Calculated properties

compound; method; remark; result
substitutional Cl on the S site in freestanding 2H-MoS2 monolayer; HSE06; not checked against measurements; E_f (q = 0) relative to Cl2 gas and α-S 1.31 eV
Fe interstitial within a freestanding 2H-MoSe2 monolayer; rev-vdW-DF2; "the same atoms are lower as another defect; not checked against measurements"; formation enthalpy of the neutral defect with respect to bcc Fe 3.31 eV
substitutional Al on the W site in freestanding 2H-WSe2 monolayer; r2SCAN+rVV10; not checked against measurements; formation energy of the neutral defect referenced to fcc Al and bcc W 2.35 eV
Bi substituting for N in free-standing single-layer h-BN; HSE06; "depends on the cell's size; not checked against measurements"; formation energy when neutral (from solid Bi and N2 gas) 7.00 eV
coplanar W_S–V_S defect pair in 2D 2H-WS2 (free-standing monolayer); rev-vdW-DF2; not checked against measurements; "formation energy of the uncharged defect relative to body-centred cubic tungsten and alpha-sulfur 8.71 eV; formation energy at q = 0 under tungsten-rich conditions 6.22 eV; formation energy at q = 0 under sulfur-rich conditions 11.20 eV"
single N atom adsorbed on a suspended 2H-MoTe2 monolayer; r2SCAN+rVV10; "the same atoms are lower as another defect; not checked against measurements"; E_form (neutral, from N2 gas) 3.94 eV
vanadium incorporated in place of hafnium in a single 1T-HfSe2 layer in vacuum; rev-vdW-DF2; "depends on the cell's size; a lower bound, as the guest's own compounds aren't counted; not checked against measurements"; "formation energy of the neutral defect, Hf-rich, relative to body-centred cubic V 2.60 eV; formation energy of the neutral defect, Se-rich, relative to body-centred cubic V -1.22 eV"